tetragonal copper dialuminide (CuAl2) in #140, randomly distributed substitutional W on Al sites, 2.9 per 100 lattice sites, or 4% of the Al sites
functional: PBEsol
crystallographic density D_x: 5.05 g cm⁻³
(V − V_perfect)/V_perfect at equal number of lattice sites (uncertainty ≥ 0.5 pp): -0.9 %